Crystal & Space group & Method & Theoretical band gap [eV] \\
\hline
zinc hafnium tungsten oxide (Zn15Hf16WO48) & P1 & DFT-HSE06 & 1.72 \\